Computed values

Crystal & Space group & Method & Result \\
\hline
Fe-Ni compound Fe5Ni7 & C2/m, No. 12 & r²SCAN & DOS(EF) 0.65 per eV per atom \\
CsKCd2BiSb & P3m1, No. 156 & r²SCAN+rVV10 & 6s orbital population per Bi atom (occupied states) 1.9; centroid of the occupied Bi 6s PDOS (EF = 0) -10.48 eV; 6p orbital population per Bi atom (occupied states) 4.5; centroid of the occupied Bi 6p PDOS (EF = 0) -1.61 eV; 5s orbital population per Sb atom (occupied states) 1.8; centroid of the occupied Sb 5s PDOS (EF = 0) -8.86 eV \\
Na2Ni(C5O5)2·6H2O & P-1, No. 2 & r²SCAN+U+rVV10 & calculated band-gap energy 2.1 eV \\
BaTiSeS2 & C2221, No. 20 & r²SCAN & Vzz(Ba) 4.72 ×10²¹ V/m²; EFG asymmetry parameter η at the Ba site 0.42; modulus of the barium nuclear quadrupole coupling e²Qq/h 26.9 MHz; highest ν_NQR(Ba) 13.9 MHz; Vzz(Ti) -3.41 ×10²¹ V/m²; EFG asymmetry parameter η at the Ti site 0.61 \\